PBEsol predicts that Ta2WC3 (P63mc) has a bulk modulus of 360 GPa. r2SCAN gives W14Os3Ir15 (P21/m) a bulk modulus of 365 GPa. r²SCAN+rVV10 gives Ta₂Co₂GaSb (P-4m2, #115) a bulk modulus of 193 GPa. r2SCAN predicts that chalcopyrite AgFeSe2 (I-42d) has a bulk modulus of 57 GPa. PBEsol predicts that BaAl₂Si₂O₈ (P4₂22, #93) has a bulk modulus of 44 GPa. r²SCAN+rVV10 predicts that Zr₂N₂Po (Pnma, #62) has a bulk modulus of 106 GPa. r²SCAN+rVV10 predicts that Na2PdPtIn (P3m1) has a bulk modulus of 52 GPa. r2SCAN gives NbWSi (P-62m, #189) a bulk modulus of 244 GPa. r2SCAN gives Cd₁₅PdTe₁₅ (Pmn2₁, #31) a bulk modulus of 41 GPa. r2SCAN gives LaCoSb₂ (P4/nmm, #129) a bulk modulus of 70 GPa. r2SCAN predicts that Sc₁₂Co₆Sb (Im-3, #204) has a bulk modulus of 78 GPa. r²SCAN+rVV10 gives RbZnP (P6₃/mmc, #194) a bulk modulus of 42 GPa. r²SCAN+rVV10 predicts that ZnBe₃Te₄ (Pmn2₁, #31) has a bulk modulus of 58 GPa. r2SCAN gives Lu₆Nb₆C₁₁ (C2/m, #12) a bulk modulus of 193 GPa. r2SCAN gives Ba₆PbCo₂W₃O₁₈ (P-3m1, #164) a bulk modulus of 117 GPa. r2SCAN predicts that LiCu2PS4 (Pmn21) has a bulk modulus of 64 GPa. r2SCAN predicts that Mg₃Zn₂O₅ (I4/mmm, #139) has a bulk modulus of 177 GPa. r2SCAN gives LiCd₂In₅As₄Te₄ (P-42₁m, #113) a bulk modulus of 42 GPa. r2SCAN gives EuF₂ (Pnma, #62) a bulk modulus of 77 GPa. Experiment gives EuF2 (fluorite, Fm-3m) a bulk modulus of 64.4 GPa (300 K, adiabatic, ultrasonic pulse). r2SCAN gives Sc₄Ge₃Se (Cmcm, #63) a bulk modulus of 93 GPa. r2SCAN predicts that Y3GaO6 (Cmc21) has a bulk modulus of 150 GPa. r2SCAN predicts that Ba2SnSiAs4 (C2/c) has a bulk modulus of 43 GPa. r²SCAN+rVV10 gives Ag2SiTe2Se (Cmc21) a bulk modulus of 49 GPa. r2SCAN gives TiSi₂N₄ (P2₁/m, #11) a bulk modulus of 190 GPa.